DFT results

O vacancy with 2 added F atoms near the amorphous Al2O3/amorphous InGaZnO4 interface, a-InGaZnO4 side of interface 2, d = 0.7 Å
functional: hybrid DFT (HSE06)
remark: one site in one model; not checked against measurements
binding energy of 2 F relative to free atoms (positive = bound), in charge state +1 before and after: 9.97 eV
binding energy of 2 F relative to free atoms (positive = bound), in charge state 0 before and after: 10.50 eV

O vacancy with 2 added F atoms near the amorphous SiO2/amorphous InGaZnO4 interface, a-InGaZnO4 side of interface 1, d = 1.3 Å
functional: hybrid DFT (HSE06)
remark: one site in one model; a lower structure may be missing; not checked against measurements
E_bind(2 F) referenced to free atoms, positive for binding, at EF = EV of a-InGaZnO4: 3.59 eV
binding energy against dissociation into 2 free F atoms (positive = bound), at EF = EV + Eg/2 of amorphous InGaZnO4: 6.22 eV
energy released on binding 2 free F atoms, for EF = E_CBM of amorphous InGaZnO4: 8.84 eV